DFT results

## orthorhombic CaSiN2
HSE06+D3 results
theoretical energy gap: 4.94 eV
experiment: optical gap = 4.16 eV (orthorhombic, powder, diffuse reflection spectrum)

## trigonal Bi2 Cl3 Cs3 I6 [P-3m1], lattice parameters and atomic positions from r2SCAN+rVV10
G0W0@r2SCAN results
theoretical energy gap: 3.44 eV
experiment: band gap = 2.07 eV